Computed values

Co₂ZrSi₂ (space group #139) by PET-OMat-S (machine-learned potential) -> formation energy -0.80 eV per atom
CuC₂N₃ (space group #62), under 8 GPa by DFT (r2SCAN) -> unit cell dimension a 15.14 Å, lattice constant b 3.086 Å, unit-cell parameter c 5.393 Å, density 3.415 g/cm³, nearest-neighbor distance averaged over all atoms 1.297 Å, smallest first-neighbour distance of carbon 1.169 Å
Sr₂CoAl (space group #160) by N12 -> formation energy 0.01 eV per atom
PtHgF₆ (space group #148), under uniaxial strain of -0.8% in the [0001] direction by SevenNet-0 (machine-learned potential) -> E_strain 0.073 meV per atom, σ_uniaxial (tensile > 0) -0.195 GPa
La₄Pb₂O (space group #139) by PET-OMat-S (machine-learned potential) -> volume 30.5 Å3/atom
ZrSeTe (space group #11) by rev-vdW-DF2 (remark: doubtful: it relaxed to a cell whose proportions differ from the given one's by over 8%) -> volume 28.1 Å3/atom
Hf₂Nb₂CN (space group #156), keeping the Ti₂Nb₂CN lattice by DFT (r2SCAN) -> theoretical electronic band gap 0.00 eV
Cd₂Zn₄S₅Te (space group #143), keeping the Mg₂Zn₄S₅Te lattice by DFT (r2SCAN) -> nearest-neighbor distance averaged over all atoms 2.369 Å, Cd-site bond distance averaged over the first neighbor shell 2.511 Å